Calculated properties

CO adsorbed on hydroxylated monoclinic ZrO2(-111), with 4.5 bridging OH per nm², coverage 0.75 per nm², intact by HSE06-D3//r²SCAN+rVV10 (remark: not checked against measurements) -> E_ads (negative for stable adsorption) -0.49 eV
atomic H adsorbed on bare bixbyite In2O3(111), areal density of adsorbates: 0.56 nm⁻² by RPBE-D3//r²SCAN+rVV10 (remark: not checked against measurements; a self-trapped state could be lower; the gap nearly closes, so it's sensitive to the cell and method) -> E_ads (negative for stable adsorption) -3.46 eV, adsorption energy relative to ½ H₂ -1.18 eV
PH3 adsorbed on 4H-SiC(0001), with one OH on each top Si atom, coverage 1.02 per nm², intact by RPBE-D3//r²SCAN+rVV10 (remark: not checked against measurements; an idealized termination) -> E_ads (negative for stable adsorption) -0.18 eV
HF adsorbed on β-Si3N4(10-10) with 4.5 NH2 and 4.5 NH per nm², coverage 0.76 per nm², intact by RPBE-D3//r²SCAN+rVV10 (remark: not checked against measurements) -> E_ads (negative for stable adsorption) -0.76 eV